| crystal | symmetry | functional | computed lowest direct bandgap [eV] |
|---|---|---|---|
| zinc tungstate | P2/c | hybrid DFT (HSE06) | 4.56 |